Relaxed structures from a DFT study of these cases:
- interstitial F in HfC (Fm-3m); F takes a site of C and pushes that atom out
- a neutral C vacancy in HfC (Fm-3m)
- F trapped at a vacancy of C in HfC (Fm-3m)
- a neutral Hf vacancy in HfC (Fm-3m); reconstructed, with host C displaced off the lattice sites
- F trapped at a vacancy of Hf in HfC (Fm-3m)
- F migration by the interstitial mechanism in HfC (Fm-3m); at rest F takes a site of C and pushes that atom out

They can include metastable forms, forms that only their symmetry keeps from distorting, and reference structures, such as a clean host or a free molecule. Many lattices were held, and may come from another functional. Learned potentials proposed many of the starting structures, and made any amorphous part.

A supercell (64 C, 1 F and 64 Hf atoms), relaxed in r2SCAN:
129
Lattice="0 9.2662 9.2662 9.2662 0 9.2662 9.2662 9.2662 0" pbc="T T T"
Hf 0.019 0.007 0.012
C 4.704 4.733 2.216
C 6.966 6.964 2.311
Hf 6.95 9.263 2.315
C 9.281 9.283 2.327
C 2.362 2.494 2.508
C 3.075 3.416 3.537
C 2.365 4.445 4.459
C 6.93 4.604 4.627
Hf 4.66 4.737 4.574
C 4.628 6.925 4.618
C 9.259 6.937 4.632
Hf 6.955 6.956 4.63
Hf 9.208 9.213 4.645
C 6.937 9.253 4.637
C 11.591 9.224 4.656
C 9.22 11.559 4.658
F 4.863 2.101 4.839
Hf 11.335 11.385 4.828
C 4.632 4.593 6.901
Hf 6.938 4.622 6.939
C 9.263 4.627 6.942
Hf 0.02 6.935 6.941
C 2.321 6.922 6.925
C 6.936 6.94 6.944
Hf 9.251 6.943 6.95
C 11.58 6.942 6.945
C 13.906 9.266 6.949
C 9.281 13.889 6.933
C 6.949 2.304 6.95
Hf 4.627 6.95 6.951
Hf 11.582 9.225 6.991
Hf 2.321 9.263 6.953
C 4.627 9.259 6.956
Hf 6.934 9.257 6.96
C 9.247 9.252 6.964
C 6.937 11.578 6.962
Hf 9.208 11.568 7.001
C 11.592 11.56 6.988
Hf 6.95 13.899 6.952
Hf 11.6 13.863 6.971
Hf 13.915 11.555 7.099
Hf 9.232 4.646 9.234
C 11.569 4.657 9.215
Hf 11.573 6.987 9.229
C 13.905 6.969 9.245
C 11.587 13.899 9.247
C 9.279 2.323 9.283
C 6.941 4.632 9.262
Hf 2.321 6.947 9.267
C 4.627 6.951 9.263
Hf 6.937 6.954 9.264
C 9.249 6.96 9.257
C 2.323 9.291 9.293
Hf 4.625 9.266 9.267
C 6.936 9.27 9.274
Hf 9.251 9.268 9.274
C 11.58 9.271 9.275
Hf 13.91 9.254 9.285
C 16.226 9.266 9.272
C 4.628 11.597 9.293
Hf 6.954 11.587 9.261
C 9.259 11.583 9.278
Hf 11.577 11.581 9.301
C 13.904 11.584 9.271
Hf 16.23 11.582 9.281
C 6.966 13.903 9.25
Hf 9.268 13.904 9.268
Hf 13.901 13.903 9.282
Hf 6.971 16.225 9.256
C 9.278 16.217 9.264
Hf 11.493 4.809 11.404
Hf 4.659 11.644 11.482
C 9.249 4.656 11.56
C 6.941 6.954 11.581
Hf 9.232 6.981 11.57
C 11.57 7 11.56
Hf 13.913 6.973 11.552
C 4.633 9.313 11.623
Hf 6.936 9.279 11.596
C 9.263 9.274 11.589
Hf 11.584 9.283 11.581
C 13.905 9.281 11.581
C 6.929 11.587 11.609
Hf 9.283 11.586 11.582
C 11.581 11.589 11.59
Hf 13.9 11.58 11.597
C 16.225 11.588 11.588
Hf 18.498 11.59 11.586
Hf 6.96 13.911 11.573
C 9.278 13.904 11.577
Hf 11.585 13.899 11.582
C 13.9 13.908 11.573
Hf 16.206 13.902 11.579
Hf 9.267 16.213 11.576
C 11.588 16.235 11.583
Hf 13.899 16.199 11.578
Hf 11.596 18.509 11.617
C 9.279 6.933 13.892
Hf 11.587 6.983 13.871
C 11.584 9.243 13.903
C 6.95 9.263 13.911
Hf 9.282 9.254 13.905
Hf 13.898 9.269 13.9
Hf 7.097 11.573 13.915
C 9.272 11.576 13.904
Hf 11.596 11.579 13.904
C 13.896 11.576 13.905
Hf 16.188 11.577 13.903
Hf 9.283 13.902 13.897
C 11.581 13.892 13.893
Hf 13.899 13.884 13.901
C 16.225 13.893 13.894
Hf 18.498 13.891 13.889
Hf 11.574 16.18 13.901
C 13.906 16.208 13.897
Hf 16.228 16.199 13.9
Hf 13.909 18.381 13.927
C 9.279 9.26 16.222
Hf 9.283 11.578 16.23
C 11.584 11.579 16.239
Hf 13.897 11.583 16.212
Hf 11.582 13.9 16.199
C 13.906 13.9 16.201
Hf 13.909 16.196 16.228
C 16.225 16.208 16.214
Hf 16.235 18.521 16.226
Hf 11.586 11.61 18.499
Hf 13.911 13.928 18.507

A supercell (64 C, 1 F and 64 Hf atoms), relaxed in r2SCAN:
129
Lattice="0 9.2662 9.2662 9.2662 0 9.2662 9.2662 9.2662 0" pbc="T T T"
Hf 6.943 6.94 0.003
Hf 0.002 2.312 2.312
C 2.316 2.304 2.304
Hf 4.634 2.316 2.316
C 4.636 4.632 2.313
Hf 6.949 4.632 2.32
C 6.949 6.949 2.319
Hf 4.646 6.95 2.303
Hf 9.25 6.95 2.346
Hf 6.943 9.267 2.323
C 9.282 9.269 2.304
Hf 11.586 9.272 2.47
C 4.636 2.313 4.632
Hf 6.948 2.32 4.632
C 2.318 4.612 4.612
Hf 4.637 4.625 4.625
C 6.946 4.635 4.635
Hf 9.256 4.636 4.637
C 4.631 6.949 4.628
Hf 6.945 6.949 4.635
C 9.26 6.953 4.643
C 6.948 9.268 4.632
C 11.582 9.271 4.641
C 9.264 11.581 4.633
Hf 11.584 11.577 4.634
Hf 11.584 6.94 4.669
Hf 9.253 9.266 4.652
Hf 13.915 9.267 4.654
C 2.319 6.741 6.723
Hf 6.943 0.003 6.94
C 6.949 2.319 6.949
C 4.63 4.63 6.95
Hf 6.945 4.635 6.949
Hf 11.584 4.667 6.941
C 6.934 6.95 6.95
C 4.614 9.288 6.948
Hf 6.957 9.271 6.943
C 9.257 9.267 6.948
C 13.909 9.266 6.948
C 6.951 11.586 6.949
Hf 9.255 11.569 6.95
C 11.584 11.566 6.946
Hf 11.581 13.767 6.922
Hf 6.954 13.898 6.947
Hf 4.646 2.304 6.95
Hf 9.251 2.345 6.95
C 9.26 4.643 6.953
Hf 4.67 6.959 6.958
Hf 9.26 6.953 6.953
C 11.584 6.96 6.96
Hf 11.584 9.254 6.96
C 9.272 13.898 6.952
C 2.289 7.638 7.647
Hf 6.943 2.323 9.267
C 9.282 2.303 9.269
Hf 11.586 2.47 9.272
C 6.948 4.632 9.268
C 11.582 4.641 9.27
Hf 9.253 4.652 9.266
Hf 13.915 4.653 9.267
C 4.614 6.948 9.289
Hf 6.957 6.943 9.271
C 9.257 6.948 9.266
C 13.909 6.948 9.266
Hf 11.584 6.96 9.254
Hf 4.744 9.273 9.273
C 6.921 9.264 9.264
Hf 9.268 9.267 9.267
C 11.583 9.264 9.263
Hf 13.898 9.265 9.265
C 16.245 9.264 9.264
Hf 18.426 9.265 9.265
Hf 11.582 11.55 9.273
C 4.616 11.568 9.267
Hf 6.958 11.593 9.27
C 9.26 11.575 9.266
C 13.907 11.575 9.266
C 6.952 13.898 9.268
Hf 9.251 13.872 9.274
C 11.584 13.866 9.273
Hf 13.914 13.871 9.274
C 9.283 16.214 9.292
F 2.308 9.447 9.448
Hf 11.586 15.986 9.511
C 9.264 4.633 11.581
Hf 11.584 4.634 11.576
C 6.95 6.949 11.586
Hf 9.254 6.95 11.568
C 11.584 6.946 11.562
C 4.616 9.267 11.568
Hf 6.958 9.27 11.593
C 9.26 9.266 11.575
Hf 11.582 9.273 11.55
C 13.907 9.266 11.575
C 6.947 11.581 11.581
Hf 9.257 11.583 11.583
C 11.583 11.582 11.582
Hf 13.91 11.581 11.581
C 16.218 11.58 11.58
Hf 11.583 13.849 11.629
C 9.262 13.893 11.594
C 13.905 13.892 11.592
Hf 16.218 13.896 11.585
C 11.582 16.243 11.646
Hf 13.919 16.218 11.613
Hf 11.581 6.921 13.763
Hf 6.954 6.947 13.898
C 9.271 6.951 13.897
C 6.952 9.268 13.898
Hf 9.25 9.273 13.871
C 11.584 9.273 13.864
Hf 13.914 9.274 13.87
C 9.262 11.593 13.894
Hf 11.583 11.626 13.851
C 13.905 11.591 13.892
Hf 16.218 11.585 13.896
C 11.584 13.905 13.906
Hf 13.91 13.901 13.902
C 16.222 13.901 13.901
Hf 18.528 13.887 13.887
C 13.906 16.218 13.908
Hf 11.586 9.504 15.985
C 9.283 9.291 16.214
C 11.582 11.642 16.243
Hf 13.918 11.611 16.218
C 13.906 13.908 16.218
Hf 13.907 16.218 16.219
C 16.23 16.217 16.216
Hf 18.49 16.217 16.217

A supercell (63 C, 1 F and 64 Hf atoms), relaxed in r2SCAN:
128
Lattice="0 9.2662 9.2662 9.2662 0 9.2662 9.2662 9.2662 0" pbc="T T T"
Hf 0.001 0.001 0.002
Hf 4.628 4.628 0.004
F 2.316 2.316 2.316
C 4.612 4.612 2.316
C 6.949 6.949 2.317
C 9.286 9.286 2.317
Hf 4.628 0.003 4.629
C 4.612 2.315 4.613
Hf 0.004 4.628 4.629
C 2.316 4.612 4.613
Hf 4.631 4.631 4.631
C 6.949 4.632 4.632
Hf 9.265 4.634 4.634
C 4.632 6.949 4.632
C 9.266 6.949 4.633
Hf 6.95 6.95 4.636
Hf 4.634 9.265 4.634
C 6.949 9.266 4.633
Hf 9.27 9.27 4.629
C 11.582 9.285 4.614
C 9.285 11.582 4.614
Hf 11.585 11.585 4.775
C 6.949 2.316 6.95
C 4.632 4.632 6.95
C 9.266 4.633 6.949
C 2.316 6.949 6.95
C 6.949 6.949 6.95
C 11.582 6.949 6.95
C 4.633 9.266 6.949
C 6.949 11.582 6.95
C 11.582 11.582 6.939
Hf 6.95 4.636 6.951
Hf 9.264 6.95 6.95
Hf 4.636 6.95 6.951
Hf 6.95 9.264 6.95
C 9.267 9.267 6.951
Hf 11.583 9.257 6.965
C 13.899 9.265 6.95
Hf 9.257 11.583 6.965
Hf 13.911 11.583 6.965
C 9.265 13.899 6.95
Hf 11.583 13.911 6.965
C 9.286 2.317 9.287
Hf 4.634 4.634 9.265
C 6.949 4.633 9.266
Hf 9.27 4.629 9.271
C 11.582 4.613 9.286
C 4.633 6.949 9.266
Hf 6.95 6.95 9.264
C 13.899 6.95 9.266
C 9.267 6.95 9.267
Hf 11.583 6.964 9.257
C 2.317 9.286 9.286
Hf 4.629 9.27 9.271
C 6.95 9.267 9.267
Hf 9.266 9.266 9.266
C 11.582 9.264 9.264
Hf 13.9 9.264 9.265
C 16.215 9.267 9.267
C 4.613 11.582 9.286
Hf 6.964 11.583 9.257
C 9.264 11.582 9.264
Hf 11.583 11.583 9.277
C 13.901 11.582 9.264
Hf 16.2 11.581 9.254
C 6.95 13.899 9.266
Hf 9.264 13.9 9.265
C 11.582 13.901 9.264
C 9.267 16.215 9.267
Hf 11.581 16.2 9.254
C 9.285 4.613 11.583
Hf 11.585 4.774 11.586
C 6.949 6.949 11.583
C 11.582 6.939 11.582
Hf 9.257 6.964 11.584
Hf 13.911 6.964 11.584
C 4.613 9.285 11.583
Hf 6.964 9.257 11.584
C 9.264 9.264 11.583
Hf 11.584 9.277 11.584
C 13.901 9.264 11.583
Hf 16.2 9.254 11.582
Hf 4.775 11.585 11.586
C 6.939 11.582 11.582
Hf 9.277 11.583 11.584
C 11.582 11.582 11.583
Hf 13.888 11.581 11.582
C 16.226 11.583 11.583
Hf 18.39 11.58 11.58
Hf 6.965 13.911 11.584
C 9.264 13.901 11.583
Hf 11.581 13.888 11.582
C 13.901 13.901 11.583
Hf 16.2 13.908 11.582
Hf 9.254 16.2 11.582
C 11.583 16.226 11.583
Hf 13.908 16.2 11.582
Hf 11.58 18.39 11.58
C 9.265 6.95 13.899
Hf 11.583 6.964 13.911
C 6.95 9.265 13.899
Hf 9.264 9.264 13.9
C 11.582 9.264 13.901
Hf 6.965 11.583 13.911
C 9.264 11.582 13.901
Hf 11.581 11.581 13.888
C 13.901 11.582 13.901
Hf 16.2 11.581 13.909
C 11.582 13.901 13.901
Hf 13.899 13.899 13.899
C 16.214 13.898 13.898
Hf 11.582 16.2 13.908
C 13.898 16.214 13.898
Hf 16.215 16.215 13.901
C 9.267 9.267 16.216
Hf 11.581 9.254 16.201
Hf 9.254 11.581 16.201
C 11.583 11.583 16.226
Hf 13.908 11.581 16.201
Hf 11.582 13.908 16.201
C 13.898 13.898 16.215
Hf 16.215 13.9 16.215
Hf 13.901 16.215 16.215
C 16.215 16.215 16.216
Hf 18.529 16.214 16.215
Hf 16.214 18.529 16.215
Hf 11.58 11.58 18.391
Hf 16.214 16.214 18.529

A supercell (64 C, 1 F and 63 Hf atoms), relaxed in r2SCAN:
128
Lattice="0 9.2662 9.2662 9.2662 0 9.2662 9.2662 9.2662 0" pbc="T T T"
C 8.395 9.247 0.871
C 9.15 9.316 1.988
C 2.277 2.304 2.286
C 4.63 4.625 2.317
Hf 4.626 6.934 2.318
C 6.941 6.942 2.327
Hf 9.25 11.643 2.431
C 4.633 2.311 4.632
C 2.314 4.63 4.634
Hf 4.63 4.628 4.638
C 6.948 4.627 4.636
Hf 2.315 6.945 4.634
C 4.623 6.944 4.644
Hf 6.947 6.933 4.64
C 9.263 6.966 4.616
Hf 11.573 6.96 4.615
C 6.953 9.267 4.648
C 11.558 9.266 4.611
C 9.26 11.566 4.595
Hf 11.589 11.571 4.631
Hf 0.003 4.661 4.661
Hf 4.583 9.263 4.683
Hf 9.26 9.254 4.691
Hf 9.27 6.95 6.936
C 11.587 6.954 6.946
C 4.646 9.264 6.942
C 9.27 9.264 6.919
Hf 11.593 9.263 6.939
Hf 4.645 11.586 6.945
C 11.588 11.577 6.943
Hf 13.902 11.57 6.944
Hf 6.952 13.896 6.949
C 9.27 13.883 6.934
Hf 11.585 13.893 6.948
C 6.981 2.306 6.988
C 4.632 4.631 6.952
Hf 6.958 4.628 6.951
C 9.269 4.622 6.967
Hf 11.578 4.63 6.953
Hf 4.631 6.946 6.953
C 6.952 6.946 6.951
C 2.301 6.963 6.965
Hf 13.914 6.959 6.956
Hf 6.946 9.264 6.964
C 13.922 9.267 6.975
C 6.948 11.585 6.95
Hf 9.272 11.586 6.958
Hf 9.271 16.241 6.982
F 9.263 2.448 9.267
C 6.97 4.609 9.268
C 11.566 4.621 9.263
Hf 4.605 4.661 9.264
Hf 9.273 4.76 9.261
C 4.648 6.938 9.265
C 9.273 6.946 9.26
Hf 6.942 6.962 9.266
Hf 11.596 6.952 9.261
C 13.919 6.965 9.27
C 2.432 9.294 9.267
Hf 4.66 9.254 9.261
C 6.965 9.262 9.264
Hf 9.272 9.269 9.261
C 11.613 9.263 9.263
Hf 13.841 9.252 9.271
Hf 2.439 11.548 9.261
C 4.631 11.589 9.265
Hf 6.957 11.578 9.266
C 9.273 11.565 9.258
Hf 11.574 11.586 9.26
C 13.937 11.567 9.272
Hf 16.102 11.641 9.283
Hf 4.65 13.898 9.264
C 6.943 13.892 9.265
Hf 9.27 13.867 9.259
C 11.598 13.883 9.262
C 9.268 16.077 9.265
Hf 7.004 16.16 9.274
Hf 11.546 16.243 9.258
C 16.545 9.313 9.382
Hf 2.354 9.273 11.507
Hf 9.253 16.162 11.523
C 9.262 4.61 11.56
Hf 11.584 4.63 11.575
Hf 4.634 6.949 11.58
C 11.581 6.945 11.581
C 6.947 6.952 11.585
Hf 9.268 6.961 11.591
C 4.627 9.264 11.588
Hf 6.951 9.263 11.581
C 9.267 9.262 11.567
Hf 11.568 9.263 11.586
C 13.883 9.266 11.579
Hf 4.652 11.584 11.589
C 6.946 11.58 11.586
Hf 9.265 11.577 11.574
C 11.582 11.585 11.584
Hf 13.872 11.6 11.598
C 16.209 11.604 11.588
Hf 6.943 13.887 11.587
C 9.267 13.892 11.589
Hf 11.581 13.896 11.578
C 13.889 13.908 11.586
Hf 16.21 13.91 11.59
C 11.556 16.236 11.561
Hf 16.057 9.273 11.741
Hf 6.951 6.948 13.896
C 9.267 6.938 13.886
Hf 4.642 9.262 13.888
C 6.945 9.266 13.905
Hf 9.271 9.252 13.872
C 11.591 9.265 13.886
Hf 6.942 11.581 13.88
C 9.267 11.589 13.902
Hf 11.585 11.585 13.886
C 13.888 11.59 13.91
Hf 16.2 11.601 13.926
Hf 9.266 13.897 13.88
C 11.577 13.903 13.896
Hf 13.892 13.911 13.905
C 16.212 13.909 13.908
C 13.899 16.223 13.9
C 9.265 9.293 16.103
Hf 9.27 11.545 16.093
Hf 7.024 9.269 16.177
C 11.556 11.576 16.241
C 13.902 13.904 16.22
C 16.239 16.238 16.243
Hf 11.539 9.271 16.259

A supercell (64 C, 1 F and 63 Hf atoms), relaxed in r2SCAN:
128
Lattice="0 9.2662 9.2662 9.2662 0 9.2662 9.2662 9.2662 0" pbc="T T T"
C 8.411 9.264 0.859
C 9.187 9.268 1.965
C 2.295 2.288 2.283
C 4.628 4.627 2.316
Hf 4.631 6.936 2.318
C 6.943 6.934 2.329
Hf 11.614 9.27 2.391
Hf 6.805 9.265 2.462
Hf 2.312 2.318 4.629
C 4.634 2.309 4.633
C 2.317 4.63 4.63
Hf 4.633 4.627 4.638
C 6.947 4.626 4.638
C 4.624 6.946 4.642
Hf 6.947 6.935 4.639
C 9.264 6.969 4.607
Hf 11.576 6.952 4.627
C 6.953 9.267 4.649
C 11.56 9.265 4.582
C 9.263 11.563 4.606
Hf 9.25 9.267 4.694
Hf 6.953 4.641 6.945
C 9.27 4.656 6.933
Hf 11.586 4.659 6.935
Hf 9.27 6.947 6.942
C 11.591 6.955 6.941
C 9.27 9.266 6.916
Hf 9.27 11.586 6.942
C 11.59 11.576 6.94
Hf 6.951 13.89 6.943
C 9.27 13.876 6.933
Hf 11.586 13.874 6.934
Hf 4.657 2.304 6.958
C 6.975 2.302 6.974
C 4.636 4.628 6.951
Hf 0.01 6.968 6.97
C 2.306 6.97 6.976
Hf 4.621 6.954 6.958
C 6.951 6.951 6.951
C 4.616 9.265 6.969
Hf 6.953 9.266 6.955
Hf 11.596 9.267 6.951
C 13.929 9.266 6.969
Hf 4.621 11.579 6.958
C 6.95 11.583 6.95
Hf 7.005 2.371 9.277
Hf 11.543 2.449 9.26
C 9.293 2.471 9.266
Hf 4.642 4.625 9.262
C 6.944 4.649 9.264
C 11.595 4.643 9.26
Hf 9.263 4.68 9.258
Hf 6.958 6.949 9.264
C 4.611 6.969 9.266
C 9.271 6.971 9.258
Hf 11.59 6.957 9.261
C 13.931 6.965 9.268
F 2.406 9.266 9.268
Hf 4.756 9.267 9.264
C 6.944 9.266 9.265
Hf 9.278 9.267 9.261
C 11.615 9.266 9.259
Hf 13.856 9.265 9.272
C 4.611 11.563 9.265
Hf 6.957 11.584 9.264
C 9.271 11.562 9.258
Hf 11.589 11.575 9.259
C 13.929 11.569 9.268
C 6.944 13.884 9.265
Hf 9.26 13.852 9.255
C 11.595 13.89 9.261
C 9.295 16.063 9.268
Hf 11.54 16.083 9.255
Hf 7 16.158 9.275
C 16.548 9.264 9.381
Hf 9.261 2.389 11.539
Hf 9.258 16.146 11.534
C 11.563 16.243 11.549
C 9.266 4.649 11.586
Hf 6.943 4.65 11.589
Hf 11.588 4.659 11.589
C 11.585 6.949 11.582
Hf 4.625 6.952 11.573
C 6.946 6.956 11.585
Hf 9.266 6.955 11.584
C 4.59 9.265 11.562
Hf 6.962 9.267 11.587
C 9.266 9.266 11.568
Hf 11.57 9.264 11.576
C 13.893 9.266 11.58
Hf 4.628 11.582 11.575
C 6.946 11.577 11.584
Hf 9.265 11.577 11.583
C 11.585 11.584 11.581
Hf 13.897 11.595 11.583
C 16.209 11.599 11.594
Hf 6.942 13.882 11.587
C 9.268 13.884 11.587
Hf 11.584 13.873 11.587
C 13.894 13.904 11.582
Hf 9.266 4.648 13.901
Hf 6.952 6.948 13.894
C 9.267 6.939 13.89
Hf 11.579 6.938 13.887
Hf 4.657 9.267 13.91
C 6.945 9.267 13.905
Hf 9.261 9.266 13.87
C 11.586 9.268 13.903
Hf 13.862 9.266 13.93
Hf 6.954 11.584 13.896
C 9.266 11.592 13.889
Hf 11.579 11.591 13.886
C 13.889 11.585 13.907
Hf 16.212 11.597 13.905
Hf 9.266 13.885 13.901
C 11.583 13.902 13.895
Hf 13.897 13.907 13.902
C 16.213 13.906 13.903
C 13.902 16.222 13.9
C 9.294 9.265 16.11
Hf 11.524 9.264 16.112
Hf 7.033 9.265 16.187
Hf 9.279 11.564 16.238
C 11.571 11.563 16.241
C 13.902 13.904 16.217
Hf 13.921 16.229 16.222
C 16.242 16.232 16.241
Hf 13.908 13.907 18.529
